Simulation summary

Formula; System; Functional; ⟨d(Be–P)⟩ (defect Be, 4 neighbors, 64-site cell, 1 k-point) [Å]
zinc-blende InP; Be_In center, charge -1, Td symmetry; HSE06 at r2SCAN's lattice; 2.274